{"compound": "Pmc21 MgZnO2 doped with 2.6×10^21 cm^-3 W on Zn sites (12.5% substitution)", "system": "ordered alloy, periodic array of neutral dopants, at the undoped r2SCAN lattice, site symmetry m, no spin-orbit coupling", "method": "r2SCAN", "remark": "not checked against measurements; the host is distorted throughout the cell; another form is close in energy, and other methods may prefer it; the valence band edge is ill-defined", "mean position of the second-lowest minority-spin-channel W-d state in the conduction band with respect to the valence-band top [eV]": 7.29, "lower edge of the second-lowest minority-spin W d band in the conduction band relative to the VBM [eV]": 6.21, "top of the second-lowest minority-spin d level of W in the conduction band relative to EV [eV]": 8.79, "occupation of the second-lowest resonant W d level in the conduction band, spin-minority channel [%]": 0.0, "tungsten fraction of the second-lowest minority-spin W d-derived level in the conduction band [%]": 34}
{"compound": "Mo(110) (clean surface)", "system": "surface Mo atom (bonded to 10 Mo, and to 3 C of the adsorbate; level with the adsorbate-free surface's top heavy atom) beside intact adsorbed RuCp2, coverage 0.89 per nm²", "method": "r²SCAN on r²SCAN+rVV10 geometries", "remark": "partly dissociated, with a bond stretched by over 18%", "Mo Bader charge (ground state) [e]": 0.33, "Mo Bader charge (core-hole state, incl. hole charge) [e]": -0.14}
{"compound": "initially clean buckled-dimer Si(100)-p(2×2) with 13.5 F atoms added per nm²", "system": "one impact of a neutral 75 eV Ar atom, incident along the normal, aimed at a point 0.1 Å from the highest Si atom, on a line that passes 1.30 Å from F 0.8 Å above the top and 1.50 Å from F 0.6 Å above the top, slab at 0 K", "method": "PBEsol molecular dynamics", "remark": "not checked against measurements; one trajectory, not a mean", "number of original slab bonds still broken between the remaining atoms after relaxation": 5, "number of new bonds in the slab between the atoms that remain, after relaxing": 8}
{"compound": "(110) facet of α-PdCl2", "system": "reaction Pd(OH)* + Cl* + H2O(g) → Pd(OH)2* + HCl(g) at a top Pd atom (originally bonded to 4 Cl), 1.55 nm² cell", "method": "RPBE//r²SCAN+rVV10", "remark": "not checked against measurements", "reaction energy for uptake of the ligand [eV]": 0.67}